[LDA] GaVC2 in R3m (remark: doubtful: it includes the strain energy of another functional's geometry): enthalpy of formation = 0.46 eV/atom
[PBEsol] Sn₂GeSi in Cm: enthalpy of formation = 0.15 eV/atom
[MACE-MPA-0 (machine-learned potential)] CoNiSi₄ in P4/mmm: enthalpy of formation = -0.45 eV/atom
[PET-OMAD-S (machine-learned potential)] Hf₂Zr₂Se₃S₅, isolated sheet: enthalpy of formation = -1.48 eV/atom
[MS2] SnTi3O8 in P3m1 (remark: doubtful: it includes the strain energy of another functional's geometry): enthalpy of formation = -2.64 eV/atom
[r²SCAN] ThCd3 in P63/mmc: enthalpy of formation = -0.19 eV/atom
[LDA] Ni₃In₂Sb₂ in C2/m (remark: doubtful: it includes the strain energy of another functional's geometry): enthalpy of formation = -0.13 eV/atom
[r2SCAN+D3(BJ)] Hf₂ZrS₂Se₄ in Cm, isolated sheet, 1L: enthalpy of formation = -1.59 eV/atom